Computed values

1. Nb2VSe4 (space group C2/m): r2SCAN+rVV10 largest atomic moment 2.08 μB, magnetisation 0.00 T, size of the spin polarisation at Fermi level 0.00 %, lead of parallel spins over the best other order -37 meV per magnetic atom
2. trigonal MgMnTe2 (space group P-3m1, trigonal): HSEsol largest atomic moment 4.55 μB, magnetisation 0.00 T, lead of parallel spins over the best other order -10 meV per magnetic atom
3. Gd8Lu7ScO24 (space group P-1): r2SCAN (remark: the magnetic order is undecided) largest atomic moment 6.85 μB, magnetisation 0.00 T, lead of parallel spins over the best other order -1 meV per magnetic atom
4. tetragonal MoO4Zr (space group I4_1/amd, tetragonal): HSEsol largest atomic moment 1.24 μB, magnetisation 0.00 T, lead of parallel spins over the best other order -3 meV per magnetic atom
5. monoclinic Cu3Mo2O10 (space group P2_1/c, monoclinic): r2SCAN (remark: the magnetic order is undecided) largest atomic moment 0.30 μB, magnetisation 0.06 T, lead of parallel spins over the best other order 0.0 meV per magnetic atom
6. GaV3N2 (space group P63/mmc): r2SCAN largest atomic moment 1.07 μB, magnetisation 0.00 T, size of the spin polarisation at Fermi level 0.00 %
7. orthorhombic In2OY5 (space group Pnma, orthorhombic): r2SCAN (remark: the magnetic order is undecided) largest atomic moment 0.10 μB, magnetisation 0.06 T, size of the spin polarisation at Fermi level 0.00 %
8. tetragonal GdGe2Ni2 (space group I4/mmm, tetragonal): r2SCAN largest atomic moment 7.12 μB, magnetisation 0.00 T, size of the spin polarisation at Fermi level 0.00 %, lead of parallel spins over the best other order -9 meV per magnetic atom
9. orthorhombic FeLi2Pd3 (space group Cmmm, orthorhombic): r2SCAN largest atomic moment 3.48 μB, magnetisation 0.58 T, size of the spin polarisation at Fermi level 43 %, lead of parallel spins over the best other order 23 meV per magnetic atom
10. spiroffite (Mn2O8Te3): r2SCAN largest atomic moment 4.10 μB, magnetisation 0.00 T, lead of parallel spins over the best other order -21 meV per magnetic atom
11. hexagonal EuIn2 (space group P6_3/mmc, hexagonal): r2SCAN largest atomic moment 6.90 μB, magnetisation 0.97 T, size of the spin polarisation at Fermi level 58 %, lead of parallel spins over the best other order 4 meV per magnetic atom
12. cubic GdNi2 (space group Fd-3m, cubic): r2SCAN largest atomic moment 7.13 μB, magnetisation 1.80 T, size of the spin polarisation at Fermi level 19 %, lead of parallel spins over the best other order 8 meV per magnetic atom; vs experimental value: saturation magnetisation = 1.696 T (MgCu2 type, 0 K)
13. rhombohedral Al15As4CrSb12 (space group R3m, rhombohedral): r2SCAN+rVV10 largest atomic moment 3.23 μB, magnetisation 0.00 T, lead of parallel spins over the best other order -8 meV per magnetic atom
14. monoclinic Ir6La2O19Th2 (space group C2, monoclinic): r2SCAN (remark: the magnetic order is undecided) largest atomic moment 0.51 μB, magnetisation 0.19 T, size of the spin polarisation at Fermi level 100 %, lead of parallel spins over the best other order 6 meV per magnetic atom
15. monoclinic CoFeSi2 (space group P2_1, monoclinic): PBEsol largest atomic moment 0.65 μB, magnetisation 0.27 T, size of the spin polarisation at Fermi level 41 %, lead of parallel spins over the best other order 15 meV per magnetic atom
16. BaGd2Si3O10 (space group P21/m): r2SCAN largest atomic moment 6.84 μB, magnetisation 0.00 T, lead of parallel spins over the best other order -1 meV per magnetic atom